Calculated properties

According to r2SCAN, Li$_{2}$MgMnN$_{2}$ [P4/nmm] has a net magnetization of 0.00 μB/atom.